second intermediate for oxidative attack of aqueous Br2 on the Cd-Te bond of the CdTe model cluster Cd(OH)(H2O)2-TeH, 3 further explicit waters, etchant at 1 mol/L, multistep oxidation; at this point: with the bond whole and no new group other than water on the metal after the oxidant has split / ωB97M-V/SMD//B3LYP-D4 / Cd-Te Wiberg bond order (bond to the leaving group): 0.16 / intrinsic atomic orbital charge on the central Cd: 1.52 e / intrinsic atomic orbital charge on the leaving Te: 0.38 e